Calculated properties

According to r2SCAN+rVV10, Au2Co2Se5 (Pm) has a calculated density of 8.94 g/cc, a formation energy with respect to competing phases of 47 meV per atom, an atomization energy per atom of 3.67 eV per atom and a total DOS at the Fermi energy of 0.28 per eV per atom.

At the r2SCAN meta-GGA level, CaCo5Mn2 (P4/nmm) (remark: the magnetic order is undecided) shows a magnetic moment per atom of 1.9 Bohr magnetons per atom.